DFT results

L12 PdCu3 (Pm-3m, #221) by PBEsol → softest optical mode frequency at q = 0 (negative if unstable) 154.3 cm^-1
tetragonal ordered Ca0.5Sr0.5TiO3 (P4mm, #99) by PBEsol → softest optical mode frequency at q = 0 (negative if unstable) -46.13 cm^-1, ε∞ (isotropic average) 6.004, static refractive index n(0) averaged over directions 2.450, signed birefringence (nε − nω) -0.084
BaSrHfTiO6 (Pmmm) by SevenNet-0 (machine-learned potential) → softest optical mode frequency at q = 0 (negative if unstable) -273.1 cm^-1
cubic Tl2OsBr6 (Fm-3m, #225) by MACE-MPA-0 (machine-learned potential) → softest optical mode frequency at q = 0 (negative if unstable) -37.57 cm^-1
wurtzite InN (P6_3mc, #186), (11-20)-plane biaxial strain: -1% by PW91 → softest optical mode frequency at q = 0 (negative if unstable) 75.92 cm^-1
tetragonal Pb4HgSe5 (I4/mmm, #139) by GFN1-xTB (tight binding) → softest optical mode frequency at q = 0 (negative if unstable) 19.19 cm^-1
trigonal NbS2 (P-3m1, #164), (0001)-plane biaxial strain: +2% by optB88-vdW → softest optical mode frequency at q = 0 (negative if unstable) 172.8 cm^-1
tetragonal ordered Hf0.5Ti0.5O2 (I-4m2, #119), under 20 GPa pressure by vdW-DF-cx → softest optical mode frequency at q = 0 (negative if unstable) 88.67 cm^-1
monoclinic ordered Ge0.75Si0.25 (C2/m, #12), [001] axis strained uniaxially by +2% by LDA → softest optical mode frequency at q = 0 (negative if unstable) 61.17 cm^-1
2H delafossite CuGaO2 by PBEsol → softest optical mode frequency at q = 0 (negative if unstable) 54.27 cm^-1, ε∞ (isotropic average) 5.932, static refractive index n(0) averaged over directions 2.436
trigonal ordered AlP0.5As0.5 (P3m1, #156), (0001)-plane biaxial strain: +2% by PBE → softest optical mode frequency at q = 0 (negative if unstable) 89.03 cm^-1
trigonal YCuTe2 (P3m1, #156) by PET-MAD-S 1.6+D3(BJ) (machine-learned potential) → softest optical mode frequency at q = 0 (negative if unstable) 73.23 cm^-1